First-principles data

Formula & System & Theory & Remark & Change in the ideal tensile strength from the clean boundary's [%] \\
\hline
C solute occupying an interstice in the Σ9 (114)/[1$\bar{1}$0] symmetric tilt GB of bcc Mo & one C atom per 0.21 nm² of boundary, pulled along its normal at 0 K with the lateral lattice held, 36-site bicrystal 4.5 Å across at its narrowest with boundaries 14 Å apart & RPBE & not checked against measurements & 36.6 \\
Zr substituting for Al at the Σ9 (221)[1-10] symmetric tilt grain boundary in CsCl-type NiAl & one Zr atom per 0.25 nm² of boundary, pulled along its normal at 0 K with the lateral lattice held, 56-site bicrystal 4.0 Å across at its narrowest with boundaries 14 Å apart & PBEsol & not checked against measurements; a lower structure of the boundary may exist; too small to tell from the scatter between runs & -1.4 \\
Cd in place of Al at a Σ5 symmetric tilt grain boundary in FCC Al (boundary plane (210), tilt axis [001]) & one Cd atom per 0.18 nm² of boundary, pulled along its normal at 0 K with the lateral lattice held, 32-site bicrystal 4.0 Å across at its narrowest with boundaries 15 Å apart & PBEsol & not checked against measurements & -20.5 \\